Simulation summary

We ran r2SCAN, against HSE06's band edges on interstitial H in Cs₂Cu₂ZrTe₄ (space group C222, #21) and found that its defect's donor level, below the conduction-band bottom is 1.24 eV, its defect's acceptor level, above the valence-band top is 1.10 eV and its defect's deepest level, from the nearer band edge is 0.87 eV.
We ran r2SCAN+rVV10, against HSE06's band edges on interstitial H in CuTe₂Br (space group P2₁/c, #14) and found that its defect's donor level, below the conduction-band bottom is 0.54 eV, its interstitial hydrogen's acceptor level above the valence-band top is 0.75 eV and its defect's deepest level, from the nearer band edge is 0.54 eV.